{"compound": "AlS", "space_group": "R-3m", "method": "r2SCAN+rVV10", "V/N [Å³/atom]": 21.9}
{"compound": "BiSb₂Te₃", "space_group": "P3̄m1", "method": "r2SCAN+rVV10", "V/N [Å³/atom]": 33.3}